Calculated properties

At the r2SCAN meta-GGA level, tetragonal Y5RhPd4 intermetallic [No. 123] shows an unscreened free-carrier plasma energy ħω_p of 5.59 eV, a smallest principal value of unscreened ħω_p of 4.77 eV, a lowest plasmon energy ħω_pl of 11.14 eV, a −Re(ε)/Im(ε) at a wavelength of 633 nm of 0.62, a total solar absorptance of an opaque surface of 39 % and a visible transmittance T_vis at a film thickness of 10 nm of 47 %.

At the r2SCAN meta-GGA level, Sc4Pd2AgGa [R-3m] shows a reflection dip wavelength λ_dip of 410 nm and a R_min at the reflectivity dip of 30 %.

According to r2SCAN meta-GGA, LaScHfIr2 [I-4m2] has a mean interband ε″ (800–2500 nm) of 34.

According to r2SCAN meta-GGA, tetragonal hafnium nickel aluminum silicide (Hf2Ni4AlSi3) [No. 115] has a volume-normalized absorption cross section of a small nanosphere in water (400–700 nm) of 15 μm²/μm³ and a volume-normalized absorption cross section of a small nanosphere in water (700–1350 nm) of 7.3 μm²/μm³.

At the HSE06 hybrid DFT level, monoclinic CdGe2Br6 [No. 12] shows a computed bandgap of 3.23 eV.

According to r2SCAN+rVV10, orthorhombic potassium lutetium beryllium selenide (KLuBeSe3) [No. 63] has an average partial charge on potassium by Bader partitioning of 0.82 e, an average partial charge on lutetium by Bader partitioning of 1.91 e, an average partial charge on beryllium by Bader partitioning of 1.62 e and an average partial charge on selenium by Bader partitioning of -1.45 e.

At the r2SCAN meta-GGA level, orthorhombic Sc5MgRh6 intermetallic [No. 71] shows a reflection dip wavelength λ_dip of 410 nm and a R_min at the reflectivity dip of 30 %.

At the r2SCAN+rVV10 level, orthorhombic Ba3In4Bi4 intermetallic [No. 71] shows a barium 5p occupation number per atom of 6.0, a barycentre of the filled part of the Ba 5p band referenced to the Fermi energy of -14.17 eV, an indium 5s occupation number per atom of 1.5, a barycentre of the filled part of the In 5s band referenced to the Fermi energy of -4.89 eV, an indium 5p occupation number per atom of 1.9 and a bismuth 6s occupation number per atom of 1.8.

According to r2SCAN meta-GGA, Sr2CdPtO6 [P21/c] has an average partial charge on strontium by Bader partitioning of 1.63 e, an average partial charge on cadmium by Bader partitioning of 1.35 e, an average partial charge on platinum by Bader partitioning of 1.95 e and an average partial charge on oxygen by Bader partitioning of -1.09 e.

At the r2SCAN meta-GGA level, tetragonal MgRu2Al3 intermetallic [No. 123] shows an interband imaginary permittivity ε″ at 0.5 eV of 7.2, an interband imaginary permittivity ε″ at 0.75 eV of 8.0, an interband imaginary permittivity ε″ at 1 eV of 16, an interband imaginary permittivity ε″ at 1.25 eV of 15, an interband imaginary permittivity ε″ at 1.5 eV of 16 and an interband imaginary permittivity ε″ at 2 eV of 19.

At the r2SCAN+rVV10 level, monoclinic C10H19Br2N3 [No. 4] shows a H–N nearest-neighbor distance of 1.02 Å, a C–H nearest-neighbor distance of 1.08 Å, a C–N nearest-neighbor distance of 1.33 Å and a H–Br nearest-neighbor distance of 2.27 Å.

At the r2SCAN meta-GGA level, monoclinic Mg3Ag6In2 intermetallic [No. 12] shows a reflectance at 450 nm of 73 %, a reflectance at 550 nm of 70 %, a reflectance at 633 nm of 66 % and a reflectance at 650 nm of 64 %.

At the r2SCAN+rVV10 shifted to the HSE06 gap level, Cs2AgNpI6 [P-3m1] shows an ordinary refractive index at 589 nm of 2.01 and a refractive index along the c axis at 589 nm of 2.04.

At the r2SCAN+rVV10 level, trigonal cesium rubidium bismuth chloride (CsRb2Bi2Cl9) [No. 164] shows a cesium 5p occupation number per atom of 6.0, an occupied Cs 5p band center relative to the valence band maximum of -7.01 eV, a rubidium 4p occupation number per atom of 6.0, an occupied Rb 4p band center relative to the valence band maximum of -9.78 eV, a bismuth 6s occupation number per atom of 2.0 and an occupied Bi 6s band center relative to the valence band maximum of -9.15 eV.

According to r2SCAN+rVV10, CH6CaN2O10Re2 [P-1] has an in-plane electron effective mass of 17 m₀, a density of states effective mass for electrons of 11 m₀, a CB effective density of states at 300 K of 8.6e+20 cm⁻³, an energy distance from the lowest conduction band to the next of 0.01 eV, a hole effective mass parallel to the layers of 41 m₀ and a m*_DOS,h of 19 m₀.

At the r2SCAN meta-GGA level, cubic V6CrSn intermetallic [No. 200] shows an interband imaginary permittivity ε″ at 0.5 eV of 94, an interband imaginary permittivity ε″ at 0.75 eV of 80, an interband imaginary permittivity ε″ at 1 eV of 60, an interband imaginary permittivity ε″ at 1.25 eV of 45, an interband imaginary permittivity ε″ at 1.5 eV of 41 and an interband imaginary permittivity ε″ at 2 eV of 30.

According to r2SCAN meta-GGA, monoclinic Fe2Ni5Pt4 intermetallic [No. 12] has a Fe 3d partial density of states at the Fermi level per eV per Fe atom of 0.57, a Ni 3d partial density of states at the Fermi level per eV per Ni atom of 0.98 and a Pt 5d partial density of states at the Fermi level per eV per Pt atom of 0.53.

According to r2SCAN meta-GGA, monoclinic Tl2TiCl2F4 [No. 12] has a chlorine 3p occupation number per atom of 5.4, an occupied Cl 3p band center relative to the valence band maximum of -1.68 eV, a fluorine 2p occupation number per atom of 5.5 and an occupied F 2p band center relative to the valence band maximum of -3.40 eV.

According to r2SCAN+U, monoclinic lithium tantalum vanadium oxide (Li4TaVO6) [No. 5] has a computed bandgap of 1.51 eV.

According to r2SCAN+rVV10, cubic lead disulfide (PbS2) [No. 205] has an average partial charge on lead by Bader partitioning of 1.07 e and an average partial charge on sulfur by Bader partitioning of -0.53 e.

At the r2SCAN meta-GGA level, tetragonal yttrium hafnium germanide (YHfGe) [No. 139] shows an abs(m_spin) on Y (SOC) of 0.24 μB, an abs(m_spin) on Hf (SOC) of 0.34 μB and a total spin moment M_spin with spin–orbit coupling (SOC) of 1.17 μB per formula unit.

At the r2SCAN+U level, cubic K2USbO6 [No. 225] shows a ΔEf of -2.54 eV per atom.

According to r2SCAN meta-GGA, Co23B6 [Fm-3m] has a d ln μ/d ln V of the magnetic moment μ of 0.88 and a bulk modulus of 235 GPa.

According to r2SCAN+rVV10, orthorhombic yttrium selenide (YSe3) [No. 63] has a L* value of 85, a color coordinate a* of -8, a CIELAB b* of 23 and a chroma (C*ab) of 25.